An ordered monolayer of the thiol C12H23F3S (R-SH → RS* + ½ H2, R = 12,12,12-trifluorododecyl) on pristine Ta(110) (4.35 molecules per nm², 1 per cell) was studied in rev-vdW-DF2 (remark: this kind of calculation missed its lab check; such changes were mostly too negative), where its change in work function after coating (Δφ) equals -1.12 eV.